Simulation summary

1. hydroxylated α-quartz SiO2(0001) (9.7 geminal OH/nm²), surface O atom (bonded to Si; accepting an H bond from N, accepting an H bond from O; 0.1 Å above the adsorbate-free surface's top heavy atom) beside intact adsorbed HNMe2, at a coverage of 0.70/nm²: r2SCAN ΔSCF on r2SCAN+rVV10 geometries (remark: its lab check passed, but had no case like this) binding energy Eb of the oxygen 1s level with respect to the vacuum level of the surface without adsorbates (calibrated to one measured line) 536.20 eV, O 1s BE shift from the substrate signal -1.81 eV, O 1s core-level shift excluding final-state screening, relative to the same line of the substrate -1.54 eV, final-state term of ΔEB(O 1s) relative to the substrate peak -0.27 eV
2. hydroxyl-covered m-HfO2(-111) with terminal OH at 2.3/nm², bridging OH at 2.3/nm² and H2O at 2.3/nm², surface O atom (bonded to 3 Hf; 2.2 Å below the surface's top heavy atom; one of 6 alike): HSE06 ΔSCF on r2SCAN+rVV10 geometries (remark: its lab check passed, but had no case like this) binding energy Eb of the oxygen 1s level with respect to the vacuum level on a scale anchored to one measured peak 534.27 eV, O 1s BE shift from the substrate signal -0.46 eV